Simulation summary

SnSi3 (R3m), on the lattice of GeSi3 | GGA-PBE | near-Fermi-level density of states (DOS, window half-width ≈ 0.2 eV): 0.105 states/eV per atom
lead cadmium selenide (PbCdSe2) (R3m, No. 160) | HSE06@PBE | theoretical electronic band gap: 1.42 eV
PbSiGe2 (Pmm2, No. 25) | AM05 (remark: doubtful) | near-Fermi-level density of states (DOS, window half-width ≈ 0.2 eV): 0.073 states/eV per atom
scandium indium gallium oxide (Sc2InGaO6) (R3, No. 146), biaxial ε_∥ = -2.25%, (0001) plane | GGA-PBEsol (remark: doubtful) | hole effective mass (harmonic mean over directions): 3.709 mₑ | energy difference ΔE with respect to the unstrained lattice: 14.16 meV atom⁻¹
Te2MoO9 (Cmmm, No. 65) | SevenNet-0 (machine-learned potential) | compression modulus: 134 GPa
MoAg intermetallic (Cmmm, No. 65) | GGA-PBEsol | S-wave velocity of the polycrystalline material: 2.325 km s⁻¹ | Debye temperature Θ_D from the average sound velocity: 311.0 K
NbSSe, sheet | LDA (remark: doubtful) | vacuum work function: 5.89 eV
molybdenum phosphide (I41md, No. 109) | RPBE | near-Fermi-level density of states (DOS, window half-width ≈ 0.2 eV): 0.594 states/eV per atom | avg. Fermi velocity v_F: 3.974 10⁵ m/s
TiSi2C3 (P3m1, No. 156), biaxial ε_∥ = -1.5%, (0001) plane | GGA-PBEsol | energy difference ΔE with respect to the unstrained lattice: 7.157 meV atom⁻¹ | mean in-plane stress (negative in compression): -7.052 GPa
ordered AlP0.5As0.5 (R3m, No. 160) | LDA | compression modulus: 82 GPa
niobium molybdenum nitride (NbMoN2) (Pmm2, No. 25) | MACE-MPA-0 (machine-learned potential) | compression modulus: 393 GPa
Mg2CdZnO4 (P4/mmm), -1% biaxial strain in the (110) plane | GGA-PBEsol | mean atomic volume: 10.5 A^3/atom